Calculated properties

## unpassivated a-InGaZnO4, recoil ejection of O from the surface, O atom 0.38 Å below the topmost atom, with 2 O-Ga bonds to the surface, 7.416 eV recoil along the outward surface normal, 1.16 nm² cell, 0 K, single trajectory
r2SCAN molecular dynamics results
remark: a learned potential made the glass
peak retarding force on the recoiling oxygen atom: 5.50 eV/Å
vertical rise Δz of O at maximum force: 0.71 Å
zenith angle of the direction of travel as the ejected O clears the surface: 27 deg
in-plane kinetic energy of O on leaving the surface: 0.19 eV
E_kin of the slab at the instant the ejected O clears the surface: 0.21 eV
maximum atomic displacement in the slab as the O atom clears the surface: 0.32 Å